Calculated properties

Crystal & Symmetry & System & Functional & Remark & Result \\
\hline
pristine Si(100) in the p(2×2) asymmetric-dimer structure & - & one impact of a neutral 50 eV Xe atom, at normal incidence, lateral offsets 1.79 Å from Si at the top and 0.84 Å from Si 1.4 Å down from the top, surface at 0 K & r2SCAN molecular dynamics & one trajectory, not a mean & final KE of the retained atoms (t = 1051 fs) 6.02 eV; ΔPE at the last time step (1051 fs) 13.35 eV; accumulated damping loss E_damp to the surrounding solid at the last time step (t = 1051 fs) 30.75 eV \\
reaction Mo((CH3)3CN)2Cl2* + B* → Mo((CH3)3CN)2Cl* + BCl* on Mo(110) precovered with 24.0 B per nm² & - & surface cell area 1.75 nm² & optB88-vdW//rev-vdW-DF2 & the same calculation in rev-vdW-DF2 missed its lab check on clean surfaces' barriers; the barrier may be far too high, as the path may not begin at the reactant's lowest pose; the search may have missed a lower arrangement of the layer; the clean surface was searched harder than the layer; the clean surface's cell may differ in width & TS energy shift, covered minus clean surface, gas-referenced 2.88 eV \\
alpha-cristobalite SiO2 (101) surface carrying 4.9 × 10¹⁴ single silanols/cm² & - & band of the bend of OH bonded to Si (one mode per cell) at the reacting site after the step O-SiMe3* + GaMe3 → O-GaMe2* + SiMe4 (earlier: SiMe3(NMe2) binds at O-H and loses NMe2 as HNMe2), cell area 1.6 nm² & PBEsol & not checked against measurements; the product may have lower forms; rough, from few k-points & IR intensity per cell summed over both in-plane directions 36 km/mol \\
glassy InGaZnO4 & - & In atom (with a share of the trapped electrons; neighbours O at 2.10, 2.21, 2.34 and 2.41 Å; nearest metal In at 2.98 Å; 2.09 Å from the defect) at an O vacancy with one H 4.1 Å away (charge -1; as H on metal; the missing O was bonded to 2 Ga and 1 Zn; the metals nearest to the vacant site are In at 2.0 Å, In at 2.1 Å, In at 2.4 Å, Ga at 2.8 Å and Ga at 3.5 Å) & r2SCAN & a learned potential made the glass; it may ionize in a larger cell; metals trap two of the electrons, and in HSE06 such forms are almost never as stable as charge +1 & increase in s-electron count within the atomic sphere relative to the same atom without the defect 0.18 \\
H/AlN(000-1) & - & reaction Mg(C5H5)2(g) + H* → MgC5H5* + C5H6(g) (exchange with a surface group; the molecule's C atom bonds to the surface group's H atom, and the rest of the molecule stays on the surface) at a surface N atom, 0.75 ML H coverage, 1.00 nm² surface cell & transition-state theory on r2SCAN+rVV10 & not checked against measurements; crowded by its periodic images & log10(k/s⁻¹) from the adsorbed state at 1100 °C 8.7; log10(k/s⁻¹) from the adsorbed state at 1350 °C 9.5; log10(k/s⁻¹) from the adsorbed state at 1600 °C 10.0 \\
amorphous Ga-Zn oxide (Ga:Zn = 1:5) & - & Zn atom (bonded to 4 O; 3.00 Å from the defect) at an O vacancy (charge 0; the missing O was bonded to 2 Ga and 1 Zn; nearest metals Ga at 1.5 Å, Ga at 1.5 Å, Zn at 2.1 Å, Zn at 3.0 Å and Zn at 3.4 Å) & r2SCAN & not checked against measurements; a learned potential made the glass; with the core hole its sign may differ & Zn 1s XPS binding energy shift (initial-state approximation) referenced to the mean of all Zn sites in the defect-free film 0.57 eV; initial-state Zn 1s core-level binding energy shift relative to the same atom in the defect-free structure 0.13 eV \\
HfO2 & - & recoiling Hf atom, monoclinic baddeleyite structure, axes a < b < c, β = 99°, bonded to 7 O, 192-atom cell at 0 K, kicked along [0.39 -0.19 -1], 57° from pointing at a bonded neighbour, on a line that passes 1.2 Å from the O atom 3.5 Å ahead, one trajectory after a recoil of 42.8 eV & r2SCAN molecular dynamics & may be off, as a trajectory didn't conserve energy well & PKA displacement at t = 1040.06 fs 0.18 Å \\
clean iridium (111) surface & - & ordered monolayer of the phosphonic acid C11H25O4P (R-PO(OH)2 → RPO3H* + ½ H2, R = 11-hydroxyundecyl), 1-molecule cell, 3.93 molecules/nm² & rev-vdW-DF2 & not checked against measurements; a thicker slab probably binds a little more strongly & energy change per molecule on reaction of the gas with the uncoated surface (negative if energy is released) -2.24 eV; SAM formation energy per area vs the unfunctionalized surface and gas-phase precursor (favorable when negative) -8.8 eV/nm² \\
antipolar orthorhombic (Pbca) HfO2 co-doped with 9.38 cat.% Ga and 9.38 cat.% P & - & zero external stress, random alloy modelled by one Hf26Ga3P3O64 SQS & PBEsol & not checked against measurements & pseudocubic lattice parameter, shortest axis 4.960 Å; middle pseudocubic lattice parameter 5.091 Å; longest pseudocubic lattice parameter 5.198 Å \\
hydroxylated wurtzite ZnO(0001) with a bridging OH density of 5.6 × 10¹⁴ cm⁻² & - & surface O atom (bonded to 2 H and Zn; donating 2 H bonds to O; 0.6 Å above the adsorbate-free surface's top heavy atom) beside reacted SiH4 (split into SiH3 (on O) and H (on Zn)), surface coverage 0.92 nm⁻² & r2SCAN+rVV10 & the slab has an unscreened polarization field; other products may be lower & shortest O–H bond length 0.99 Å; longest O–H bond 1.01 Å; d(O–Zn) 2.02 Å; shortest donated H-bond distance d(H···O) 1.60 Å \\
PdSi & #62 & isostructural with MnP, axes chosen so that b < a < c, pulled parallel to [001], only the axial stress nonzero & RPBE & the same calculation in r2SCAN missed its lab check & ideal tensile strength (first maximum of the true stress) 9.76 GPa \\
Pb substituting for Al at the Σ9 (221)[1-10] symmetric tilt grain boundary in fcc Al & - & one Pb atom per 0.48 nm² of boundary, pulled along its normal at 0 K with the lateral lattice held, 80-site bicrystal 5.6 Å across at its narrowest with boundaries 14 Å apart, strain counted from the clean bicrystal's length, tension positive & r2SCAN & - & tensile stress at 0% strain -1.9 GPa; tensile stress at 3% strain 1.5 GPa \\
bixbyite In2O3 & #206 & In-site Ba, 1 × 10²⁰ cm⁻³ defects in the -1 charge state on S6 indium sites, excluding phonon scattering by free carriers & PBEsol (partly with r2SCAN force constants) + T-matrix and Boltzmann transport & the same calculation in r2SCAN missed its lab check on dopants that give free carriers; the defect's scattering is probably a little low; rough, as an atom is too loosely held to be harmonic & mean defect scattering rate of 0.5 THz phonons 0.047 ns⁻¹; mean defect scattering rate of 1 THz phonons 4.1 ns⁻¹; mean defect scattering rate of 1.5 THz phonons 12 ns⁻¹; mean defect scattering rate of 2 THz phonons 35 ns⁻¹; mean defect scattering rate of 3 THz phonons 67 ns⁻¹; mean defect scattering rate of 4 THz phonons 59 ns⁻¹ \\
Mn + Sr system (two neutral atoms in free space) & - & lowest state found, impact parameter b = 0, vs. Ecm & scalar-relativistic CCSD(T) & not checked against measurements & distance of closest approach r0 at E = 1 eV 2.835 Å; distance of closest approach r0 at E = 30 eV 1.306 Å; distance of closest approach r0 at E = 100 eV 1.030 Å; distance of closest approach r0 at E = 300 eV 0.805 Å; distance of closest approach r0 at E = 1000 eV 0.579 Å; distance of closest approach r0 at E = 3000 eV 0.3996 Å \\
SiHCl3 on the Si-terminated (110) surface of Mo3Si precovered with 8.9 Cl/nm² & - & surface cell area 1.35 nm² & optB88-vdW//rev-vdW-DF2 & the same calculation in rev-vdW-DF2 missed its lab check on clean surfaces & adsorption energy (negative values indicate binding) -0.38 eV \\
ZrB2 & #191 & Cl bound to the B vacancy, 3 B and 6 Zr around the chlorine atom & r2SCAN & - & partial charge on chlorine from Bader analysis -1.03 e; Bader atomic volume of chlorine 14.4 Å^3 \\
ZrHfO4 & #7 & vacancy on the O sublattice adjacent to O-site N, polar orthorhombic phase, Hf and Zr in alternate (001) planes, charge 0, spin 1/2, on the O site with 1 Hf and 2 Zr at a mean 2.11 Å and the O site with 2 Hf and 2 Zr at a mean 2.19 Å, about C1 symmetry, nucleus: Hf with 6 O at 2.06 to 2.27 Å and 1 N at 2.15 Å, 6.39 Å from the atom with the most spin & HSE06 & the isotropic part lacks core polarization & smallest-magnitude principal value of the ¹⁷⁷Hf hyperfine tensor 23.8 MHz; principal component of A(¹⁷⁷Hf) with the second-largest magnitude 24.7 MHz; ¹⁷⁷Hf HFC principal value Aii (greatest in magnitude) 26.9 MHz \\
β-Si3N4(0001) (NH2: 6.0 nm⁻², NH: 6.0 nm⁻²) & - & band of the antisymmetric stretch of H bonded to two B (one mode per cell) at the reacting site after the step N-H* + B2H6 → N-B2H5* + H2, cell area 1.5 nm² & PBEsol & not checked against measurements; the product may have lower forms & per-cell infrared absorption intensity for light polarized normal to the surface 0.7 km/mol \\
FeF3(01-12) at its fivefold site & - & reaction FeCl* + F* + HCl(g) → FeCl2* + HF(g) at a top Fe atom (originally bonded to 5 F), 1.33 nm² cell & HSE06-D3(BJ)//r2SCAN+rVV10 & not checked against measurements; a state may be metastable & ΔE_uptake of the ligand 0.28 eV \\
aqueous conversion of [As(H2PO4)2(OH)] (trigonal pyramidal, singlet, ligand bound by 2 phosphoryl O, protonated at phosphoryl O ×4) to [As(H2PO4)2(OH)(H2O)] (seesaw, singlet, ligand bound by 2 phosphoryl O, protonated at phosphoryl O ×4) & - & balanced by liquid water; ligand, in any protonation state: phosphate & ωB97M-V/SMD//B3LYP-D4 with no outer waters & not checked against measurements & standard free energy change ΔG° at 25 °C 18.9 kJ mol⁻¹ \\
non-crystalline Ga-Zn oxide of metal composition Ga:Zn = 1:2 & - & O atom (bonded to 1 Ga and 3 Zn at 1.81 to 2.21 Å), defect-free, melt-quenched sample 4 & r2SCAN & such values missed their lab check; a learned potential made the glass & ¹⁷O quadrupole coupling C_Q (eQV_zz/h) -3.36 MHz; electric field gradient asymmetry parameter 0.48 \\
monoclinic Ga2O3 & - & Ga-site Ti adjacent to Ga-site In, charge +1, on the Ga site with 6 O at 1.94 to 2.07 Å, atom: In with 6 O at 2.06 to 2.22 Å, part of the defect & r2SCAN & - & QTAIM atomic charge of In in the ground state 1.98 e \\
reaction Ni(CH3CH(CH2)NC(CH3)NCH(CH3)CH3)(iPr-amd)* → Ni(iPr-amd)* + CH3CH(CH2)NC(CH3)NCH(CH3)CH3* on Ni/Si-terminated NiSi(010) (axes b < a < c) & - & iPr-amd: N,N'-diisopropylacetamidinate & harmonic transition-state theory on r2SCAN+rVV10//rev-vdW-DF2 & the same calculation in rev-vdW-DF2 missed its lab check on barriers; no saddle, as the path falls straight to the products & lg(k_rev/s⁻¹) at 300 °C, site-normalised, unit coverages -5.1 \\
gaseous AlF3(C2H4) & - & name: (ethylene)trifluoroaluminium & binary-encounter-Bethe (BEB) theory on G0W0 levels//ωB97X-D3(BJ) & not checked against measurements & total ionisation cross section σ_ion for 15 eV electrons 0.178 Å²; total ionisation cross section σ_ion for 20 eV electrons 1.97 Å²; total ionisation cross section σ_ion for 30 eV electrons 5.40 Å²; total ionisation cross section σ_ion for 50 eV electrons 8.87 Å²; total ionisation cross section σ_ion for 70 eV electrons 10.1 Å²; total ionisation cross section σ_ion for 100 eV electrons 10.5 Å² \\
non-crystalline In-Zn oxide of metal composition In:Zn = 1:1 & - & O atom (bonded to 2 In and 2 Zn at 1.92 to 2.27 Å) (the lower in coupling of 2 such), defect-free, melt-quenched sample 7 & HSE06 on r2SCAN geometries & such values missed their lab check; a learned potential made the glass & ¹⁷O quadrupole coupling C_Q (eQV_zz/h) 1.96 MHz \\
non-crystalline Ga-Zn oxide of metal composition Ga:Zn = 1:1 & - & O atom (neighbours Ga at 1.84 Å (which has 4 O), Ga at 1.89 Å (4 O), Zn at 2.03 Å (4 O)), defect-free, melt-quenched sample 8, broadened by 1 eV, energy scale aligned to the experimental peak of ZnO & r2SCAN with a full core hole & not checked against measurements; a learned potential made the glass & X-ray absorption cross-section σ at O K-edge peak 1 of 3 1.32 Mb; σ_peak (O K-edge, 2nd of 3 peaks) 1.01 Mb; O K-edge XANES intensity at the top of peak 3 of 3 (as a cross section) 0.42 Mb \\
the reaction Ru(acac)2(CO)2* → Ru(CH3C(O)CC(CH3)O)(acac)(CO)2* + H* on Al-terminated RuAl(100) precovered with 4.3 C2H5 per nm² & - & 1.61 nm² cell, acac: acetylacetonate & RPBE//rev-vdW-DF2 & the reactant is unbound in this method, so this means little & forward barrier Ea,fwd, referenced to the adsorbed reactant 0.55 eV \\
W adatom on WSi2(101) (C11b, Si termination) & - & unreconstructed, termination with the lowest surface energy & r2SCAN + transition-state theory with r2SCAN vibrations & this method missed its lab check on pure metals' adatoms; uses lower magnetic states in which it wasn't relaxed; this ideal face wouldn't be stable in equilibrium; may not be converged with the cell's size & log₁₀ δD (surface mass transport, cm³/s, 100 °C, along [010], stoichiometric) -53.6; log₁₀ δD (surface mass transport, cm³/s, 300 °C, along [010], stoichiometric) -38.1; log₁₀ δD (surface mass transport, cm³/s, 400 °C, along [010], stoichiometric) -33.8 \\
hydroxylated hexagonal La2O3(0001), with 10.0 OH per nm² & - & surface O atom (bonded to H and 2 La, and to Zr of the adsorbate; donating an H bond to O; 0.1 Å above the adsorbate-free surface's top heavy atom) beside the adsorbed product of the step O-H* + Zr(NEtMe)4 → O-Zr(NEtMe)3* + HNEtMe, coverage 0.83 per nm² & PBEsol ΔSCF on r2SCAN+rVV10 geometries & its lab check passed, but had no case like this; one of several forms of this termination; the surface is metastable, as it has a lower form; the substrate's O line converged slowly; the product may have lower forms; a little less sure, as it converged slowly & O 1s CLS relative to the substrate component 2.28 eV \\
Ru(CO)2 adsorbed on Ru(0001) precovered with 7.9 CO per nm² & - & 1.02 nm² cell & rev-vdW-DF2 & this method missed its lab check on clean surfaces; an adsorbed state may be short-lived; a ligand is bound by another atom than usual & ΔΔE_ads vs. clean surface (positive = weaker binding) 1.07 eV \\
reaction AlH3(N(CH3)3)* → AlH3* + N(CH3)3* on Al/Ir-terminated IrAl(110) precovered with 9.8 F per nm² & - & surface cell area 1.02 nm² & optB88-vdW//rev-vdW-DF2 & the same calculation in rev-vdW-DF2 missed its lab check on clean surfaces' barriers; the surface itself rearranges; a bond is so stretched that an adsorbate may be little more than its pieces; the layer rearranges into a lower form than its reference; it may split as it lands; the layer has a lower arrangement that the search missed; counts from the reactant's rearranged layer; the search may have missed a lower arrangement of the layer; may include a further rebuilding of the surface; no saddle was found on the path & ΔE_max of the proposed path vs. adsorbed reactant 1.00 eV \\
amorphous In-Ga-Zn oxide (In:Ga:Zn = 1:3:6) & - & O atom (bonded to 1 In, 1 Ga and 2 Zn; 3.52 Å from the defect) (the lower in coupling of 2 such) at interstitial H (charge +1; as a hydroxyl; nearest metals Ga at 2.4 Å, Ga at 2.5 Å, Zn at 2.8 Å, In at 3.4 Å and Zn at 3.5 Å) & LAK on r2SCAN geometries & such values missed their lab check; a learned potential made the glass & ¹⁷O quadrupole coupling C_Q (eQV_zz/h) -4.11 MHz \\